First-principles data

Q: What does SOGGA give for the (11-20) surface of Sc2C (P-3m1) (8.2 Å film)?
A: The work function Φ is 3.02 eV.